{"formula": "HfZrO4", "sg": "Pc", "case": "W on Hf's site next to Y on Zr's site, polar orthorhombic phase, Hf and Zr in alternate (001) planes, charge -1, spin 1, about C1 symmetry, nucleus: Zr with 7 O at 2.04 to 2.25 Å, 3.44 Å from the atom with the most spin", "xc": "PBEsol on HSE06 geometries", "net spin on the atom (in its Voronoi cell) [electrons]": 0.010}
{"formula": "hexagonal La2O3", "case": "pair made of a N-for-O substitution and a F-for-O substitution (N_O–F_O), charge -1, spin 1/2, on the O site with 6 La at a mean 2.73 Å and the O site with 4 La at a mean 2.39 Å, about Cs symmetry, nucleus: La with 7 O at 2.36 to 2.90 Å, with the most spin, mean of 2 alike", "xc": "PBEsol on HSE06 geometries", "remark": "this charge is never the stable one; the defect's images may have set the spin's place", "net spin on the atom (in its Voronoi cell) [electrons]": 0.091}
{"formula": "diamond-cubic Ge", "sg": "Fd-3m", "case": "C on Ge's site next to S on Ge's site, at the measured lattice, charge +1, spin 1/2, about C3v symmetry, nucleus: Ge with 4 Ge at 2.44 to 2.45 Å, 6.37 Å from the atom with the most spin, mean of 3 alike", "xc": "DD-PBE0 on HSE06 geometries", "net spin on the atom (in its Voronoi cell) [electrons]": 0.007}
{"formula": "4H-CSi", "case": "Au-for-Si substitution (Au_Si), 4H polytype, charge -2, spin 1/2, on the hexagonal site of Si, about Cs symmetry, nucleus: C with 4 Si at 1.87 to 1.90 Å, 4.76 Å from the atom with the most spin, mean of 2 alike", "xc": "r²SCAN on HSE06 geometries", "net spin on the atom (in its Voronoi cell) [electrons]": 0.046}
{"formula": "HfO2", "sg": "Pca21", "case": "La on Hf's site next to Y on Hf's site, charge -1, spin 1/2, about C1 symmetry, nucleus: Hf with 7 O at 2.03 to 2.27 Å, 2.06 Å from the atom with the most spin", "xc": "r²SCAN on HSE06 geometries", "remark": "this charge is never the stable one; the electron may be partly the host's own", "net spin on the atom (in its Voronoi cell) [electrons]": -0.014}
{"formula": "monoclinic O2Zr", "sg": "P2_1/c, no. 14", "case": "Ti-for-Zr substitution (Ti_Zr), charge -1, spin 1/2, about C1 symmetry, nucleus: Zr with 7 O at 2.08 to 2.27 Å, 3.45 Å from the atom with the most spin", "xc": "PBEsol on HSE06 geometries", "net spin on the atom (in its Voronoi cell) [electrons]": 0.011}
{"formula": "diamond cubic Si", "case": "substitutional W (W_Si), charge -1, spin 1/2, about D2d symmetry, nucleus: Si with 4 Si at 2.35 to 2.36 Å, 3.87 Å from the atom with the most spin, mean of 4 alike", "xc": "r²SCAN on HSE06 geometries", "net spin on the atom (in its Voronoi cell) [electrons]": 0.021}
{"formula": "β-N4Si3", "case": "pair made of a Ti-for-Si substitution and a P-for-Si substitution (Ti_Si–P_Si), charge 0, spin 1/2, about C1 symmetry, nucleus: Si with 4 N at 1.67 to 1.76 Å, 2.95 Å from the atom with the most spin", "xc": "PBEsol on HSE06 geometries", "net spin on the atom (in its Voronoi cell) [electrons]": 0.007}
{"formula": "cubic O3Y2", "case": "Ti-for-Y substitution (Ti_Y), charge 0, spin 1/2, on the Y site with 6 O at a mean 2.28 Å, about S6 symmetry, nucleus: Ti with 6 O at 2.14 to 2.16 Å, part of the defect and with the most spin", "xc": "DD-PBE0 on HSE06 geometries", "net spin on the atom (in its Voronoi cell) [electrons]": 0.921}
{"formula": "zinc-blende SiGe", "sg": "F-43m", "case": "Sn on Ge's site next to interstitial H, an ordered alloy, charge 0, spin 1/2, about C3v symmetry, nucleus: Si with 3 Ge at 2.39 to 2.40 Å and 1 Sn at 2.55 Å, 2.55 Å from the atom with the most spin, mean of 3 alike", "xc": "PBEsol on HSE06 geometries", "remark": "this charge is never the stable one; sensitive to the k-mesh", "net spin on the atom (in its Voronoi cell) [electrons]": 0.022}